Calculated properties

r²SCAN predicts that La5Rh3Ga2 [I2_13, cubic] has a mean atomic volume of 24.8 Å³ per atom.
r²SCAN+rVV10 gives Cs2PbNpS4 [P2/m, monoclinic] an average partial charge on cesium by Bader partitioning of 0.79 e, an average partial charge on lead by Bader partitioning of 1.06 e, an average partial charge on neptunium by Bader partitioning of 2.04 e and an average partial charge on sulfur by Bader partitioning of -1.17 e.
r²SCAN predicts that Mn2Ni3Ga [P-3m1, trigonal] has a Re ε_r at 633 nm wavelength of -0.41 and an imaginary part of the relative permittivity at 633 nm of 14.
r²SCAN+rVV10 predicts that C16H18N2O3 [P2_1, monoclinic] has a b-axis electron effective mass of 1.9 mₑ, an effective mass of electrons at an angle of 15° to the normal of the (100) plane of 3.2 mₑ and an electron m* at 15° relative to the c axis of 5.3 mₑ.
r²SCAN gives CuP3O8 [C2/m, monoclinic] an average partial charge on copper by Bader partitioning of 0.76 e, an average partial charge on phosphorus by Bader partitioning of 3.90 e and an average partial charge on oxygen by Bader partitioning of -1.56 e.
r²SCAN gives Ag8Zn2Ga [C2/m, monoclinic] a plasma frequency ω_p of 7.42 eV, an RMS Fermi velocity of 11.8 ×10⁵ m/s, a ρλ of 10.9 ×10⁻¹⁶ Ω m², a minimum plasma energy ħω_p of 6.97 eV, a maximum Drude plasma frequency of 7.87 eV and a resistivity–mean free path product along the best axis of 9.78 ×10⁻¹⁶ Ω m².
r²SCAN+rVV10 gives KMgInAs2 [C2/m, monoclinic] a b-axis electron effective mass of 0.096 mₑ, an electron effective mass along an axis tilted 6 degrees from [101] of 0.21 mₑ and an electron effective mass along an axis tilted 15 degrees from [10−1] of 0.28 mₑ.
r²SCAN predicts that Sc3AlO [Pm-3m, cubic] has a bare conduction-electron plasma energy E_p of 3.72 eV, a lowest-energy plasmon of 4.66 eV, a width of the transparent region above the plasmon frequency of 0.00 eV, a solar absorptivity of the opaque material of 48 %, a daylight transmittance of a 10 nm film of 18 % and a mean imaginary dielectric constant ε₂ due to interband transitions at wavelengths of 800 to 2500 nm of 10.